DFT results

compound & space group & case & theory & result \\
\hline
Rh$_2$UGe$_2$ & I4/mmm, No. 139 & - & rVV10 & density of electronic states g(E) within roughly 0.4 eV on either side of the Fermi level 1.254 states/eV per atom; max. atomic spin moment m$_{s}$ 2.247 Bohr magnetons \\
C$_{26}$H$_{12}$Br$_{4}$FeO$_{2}$S$_{12}$ & C2/c, #15 & (001)-plane biaxial strain: +2%, cell clamped out of plane & DFT (r2SCAN) & density of electronic states g(E) within roughly 0.4 eV on either side of the Fermi level 0.078 states/eV per atom; spin polarization near the Fermi level -15.72 %; max. atomic spin moment m$_{s}$ 3.852 Bohr magnetons \\